NaAuF4 in I4/mcm by HSE06 hybrid DFT => calculated band gap 4.24 eV
Na₂TiO₃ in C2/m by HSE06 hybrid DFT => calculated band gap 4.99 eV
BaAuP in P2₁3 by HSE06 hybrid DFT => calculated band gap 1.08 eV
InBO₂ in R3̄c by DD-r²SCANH with spin-orbit coupling => calculated band gap 2.80 eV
Rb₂Ba₂CeO₅ in C2 by r2SCAN meta-GGA => calculated band gap 2.41 eV
Hf₅Al₃ in I4/mcm by DFT (PBEsol) => calculated band gap 0.00 eV
SbAsTe₃ in P3m1 by HSE06 hybrid DFT => calculated band gap 0.54 eV
Rb₂SiO₃ (rubidium metasilicate) in Cmcm by HSE06 hybrid DFT => calculated band gap 5.30 eV
Cu₂MoSe₄ in I4̄2m by r²SCAN+rVV10 => calculated band gap 1.00 eV
La₃Cu₃P₄ in I4̄3d by HSE06 hybrid DFT => calculated band gap 1.00 eV
TlAsTe₂ in R3̄m, start: HSE06 by GW (G0W0 from HSE06) => calculated band gap 0.44 eV; vs experiment: TlAsTe2 (amorphous): optical gap = 0.62 eV (300 K)
TlIn₂Br₃ in Cmcm by DD-RSH-CAM with spin-orbit coupling => calculated band gap 1.98 eV